## vitreous AlN, reaction Al-N + H2 → Al-H + H-N of one molecule with one Al-N bond, at one 1.9 Å bond picked as typical, with the attacked Al bonded to 4 N, and the leaving N to 4 Al at angles of 112°, 116° and 121° to the bond, before the molecule comes
r2SCAN+rVV10 results
remark: a learned potential made the glass
attacked-Al Bader charge: 2.41 e
atoms-in-molecules (AIM) net charge of the leaving nitrogen: -2.40 e

## vitreous Al₂O₃, reaction Al-O + H2O → Al-OH + H-O of one molecule with one Al-O bond, in the product state for one representative 1.78 Å Al–O bond, attacked Al initially coordinated by 5 O, leaving O by 3 Al at 129° and 136° to that bond
r2SCAN+rVV10 results
remark: a learned potential made the glass; other bonds change too; the attacked bond doesn't fully break
attacked-Al Bader charge: 2.51 e
atoms-in-molecules (AIM) net charge of the leaving oxygen: -1.57 e
Bader charge of the oxygen from the molecule: -1.51 e
q_Bader(transferred H): 0.66 e